Calculations on Cd2SiS4 (I-4) (carriers: both) with PBEsol, with the gap widened to HSE06's yield an ion-clamped dielectric constant (E_g increased to the HSE06 value) of 5.2 and a total (electronic + ionic) dielectric constant with the gap shifted to that of HSE06 of 8.7.
With PBEsol, with the gap widened to HSE06's, we obtain for 2H-MoS2 (P63/mmc) an ion-clamped dielectric constant (E_g increased to the HSE06 value) of 10.9 and a total (electronic + ionic) dielectric constant with the gap shifted to that of HSE06 of 11.1.
Calculations on YAlCO (P63mc) with PBEsol, with the gap widened to HSE06's yield an ion-clamped dielectric constant (E_g increased to the HSE06 value) of 6.7 and a total (electronic + ionic) dielectric constant with the gap shifted to that of HSE06 of 18.6.
Calculations on CaMg2Sb2 (P-3m1) with PBEsol, with the gap widened to HSE06's yield an ion-clamped dielectric constant (E_g increased to the HSE06 value) of 9.7 and a total (electronic + ionic) dielectric constant with the gap shifted to that of HSE06 of 16.9.
Calculations on BaCeN2 (P63/mmc) with PBEsol, with the gap widened to HSE06's yield an ion-clamped dielectric constant (E_g increased to the HSE06 value) of 8.7 and a total (electronic + ionic) dielectric constant with the gap shifted to that of HSE06 of 86.3.
Calculations on PtSnS (P213) with PBEsol, with the gap widened to HSE06's yield an ion-clamped dielectric constant (E_g increased to the HSE06 value) of 18.1 and a total (electronic + ionic) dielectric constant with the gap shifted to that of HSE06 of 25.7.
Calculations on wurtzite beryllium monoxide (P63mc) (carriers: electrons) with PBEsol, with the gap widened to HSE06's yield an ion-clamped dielectric constant (E_g increased to the HSE06 value) of 2.9 and a total (electronic + ionic) dielectric constant with the gap shifted to that of HSE06 of 6.9.
With PBEsol, with the gap widened to HSE06's, we obtain for CuAl3Sb2Te2 (P-4m2) an ion-clamped dielectric constant (E_g increased to the HSE06 value) of 9.1 and a total (electronic + ionic) dielectric constant with the gap shifted to that of HSE06 of 10.6.